[r2SCAN+rVV10] V3Zr4N7 in #160, S atom occupying a N lattice site (site 7 of 7), with 4.76% sulfur: highest spin moment of any atom = 1.758 Bohr magnetons
[r2SCAN+SOC] BaMgS2 in Pnma, (100) surface, 10.7 Å film: calculated band-gap energy = 1.89 eV